Calculations on Au2Pd2Fe (#139) with r²SCAN yield an unscreened Drude plasma frequency ħω_p of 5.24 eV, an unscreened plasma energy (minimum over polarisation directions) of 5.09 eV, a localised surface plasmon Q factor (−ε_1/ε_2) for 633 nm light of 0.69, a solar absorptance of an opaque sample of 31 %, a visible light transmittance of a 10 nm film of 27 % and a width of the hyperbolic frequency range of 0.00 eV.